RPBE ΔSCF on r2SCAN+rVV10 geometries run on bare cubic TaN(100), distorted, surface Ta atom (bonded to 5 N, and to O and C of the adsorbate; 0.6 Å below the adsorbate-free surface's top heavy atom; one of 2 alike) beside intact adsorbed Mo(CO)6, coverage 0.65 per nm² (remark: its lab check passed, but had no case like this; the thin slab distorts; the surface is metastable, as it has a lower form; the slab is probably too thin, so it may be 0.4 eV off) finished: Ta 4f7/2 binding energy shift relative to the substrate peak = 0.06 eV